Simulation summary

We ran rVV10 on C3H6N2S [P21/c] (at 0.5 GPa) (remark: without LO-TO splitting) and found that its highest zone-center phonon is 3409 cm⁻¹.
We ran BEEF-vdW on BaIrGa2 intermetallic [Cmmm, orthorhombic] (remark: doubtful: it includes the strain energy of another functional's geometry) and found that its energy relative to the Cmcm structure is 68.29 meV/atom.
We ran EAM (force field) on TiPd [P4/nmm] and found that its elastic constant C44 is 78.68 GPa and its Poisson's ratio (Hill average) is 0.402.
When Pd7Pb intermetallic [Fm-3m, cubic] is calculated with GFN1-xTB (tight binding), the lowest optical phonon at the zone centre (negative if imaginary) is 74.68 cm⁻¹.
We ran HSE on the yttrium zirconium iron germanide YZrFeGe2 [C2/m, monoclinic] and found that its volume is 18.0 Å³ per atom.
When CuSnOS [P4/nmm, tetragonal] is calculated with r2SCAN+rVV10, the density of states within about 0.2 eV of the Fermi level is 0.383 states/eV per atom.
We ran r²SCAN on Ni3Ag6Sn2Bi [P3m1] and found that its volume is 17.6 Å³ per atom.
We ran EAM (force field) on Fe2Pd2Ni3 intermetallic [C2/m, monoclinic] and found that its shear modulus (Hill average) is 45.65 GPa, its Young's modulus (Hill average) is 124.3 GPa, its Poisson's ratio (Hill average) is 0.362, its longitudinal speed of sound in a polycrystal is 4.690 km/s, its transverse speed of sound in a polycrystal is 2.183 km/s and its elastic Debye temperature is 316.2 K.
We ran optB88-vdW on V2Pt3 intermetallic [I4/mmm, tetragonal] and found that its density of states within about 0.2 eV of the Fermi level is 0.730 states/eV per atom.
When Na2TlSbO4 [I-42m, tetragonal] is calculated with GGA-PBEsol, the hole mass (harmonic mean over directions) is 1.661 m_e.
We ran r²SCAN on InGaBi2 [Fdd2] and found that its density of states within about 0.4 eV of the Fermi level is 0.083 states/eV per atom.
When HfZrVTe6 [Cm] is calculated with PET-OMat-S (machine-learned potential) (remark: doubtful: it includes the strain energy of another functional's geometry), the formation energy is -0.66 eV per atom.
We ran r²SCAN on the lanthanum zirconium nitride LaZrN2 [R-3m, rhombohedral] (+0.75% biaxial strain in the (0001) plane) and found that its volume is 14.8 Å³ per atom.
We ran SevenNet-l3i5 (machine-learned potential) on the molybdenum iridium oxide Mo2IrO6 [P-3m1, trigonal] (remark: not the ground state; doubtful: it relaxed to a cell whose proportions differ from the given one's by over 8%; without LO-TO splitting) and found that its highest zone-center phonon is 587 cm⁻¹.
We ran r2SCAN+D3(BJ) on SeOI2 [Pmmn, orthorhombic] (remark: doubtful) and found that its hole mass (harmonic mean over directions) is 2.013 m_e.
We ran SCAN on Au2ZnSiS4 [Pc, monoclinic] and found that its electron effective mass is 0.71 electron masses.
We ran DFT-LDA on Nb3Ru5Ir4 [Pmmm] and found that its density of states within about 0.4 eV of the Fermi level is 0.838 states/eV per atom.
We ran r²SCAN on Ti3Mo5 intermetallic [Im-3m, cubic] (on the lattice of V3Mo5) and found that its Poisson's ratio (Hill average) is 0.450, its longitudinal speed of sound in a polycrystal is 5.763 km/s, its transverse speed of sound in a polycrystal is 1.734 km/s and its elastic Debye temperature is 240.1 K.
We ran GGA-PBEsol on LiZrIrSn intermetallic [F-43m, cubic] and found that its electron effective mass is 0.54 electron masses.
We ran BLYP on Ga2B3NAs4 [R3m, rhombohedral] and found that its density of states within about 0.2 eV of the Fermi level is 0.067 states/eV per atom.
When Co4Cu5Ni [P2/m] is calculated with DFT-LDA, the density of states within about 0.2 eV of the Fermi level is 1.211 states/eV per atom, the spin polarisation near the Fermi level is -66.55 % and the largest spin moment on one atom is 1.633 μB.
We ran AM05 on the molybdenum bromide MoBr3 [Pm-3m, cubic] (remark: not the ground state; doubtful) and found that its density of states within about 0.2 eV of the Fermi level is 1.266 states/eV per atom, its mean Fermi velocity is 4.064 10⁵ m/s and its largest spin moment on one atom is 0.001 μB.
We ran r2SCAN+rVV10 on Ti2NiZn5 intermetallic [I4/mmm, tetragonal] (-1% biaxial strain in the (110) plane) and found that its density of states within about 0.2 eV of the Fermi level is 0.653 states/eV per atom, its energy relative to the unstrained cell is 1.049 meV/atom and its mean in-plane stress, positive in tension is -1.206 GPa.
We ran r2SCAN+D3(BJ) on beta-GaSe [P6_3/mmc, hexagonal] (-1% uniaxial strain along [11-20]) and found that its energy relative to the unstrained cell is 0.810 meV/atom and its uniaxial stress, positive in tension is -0.993 GPa.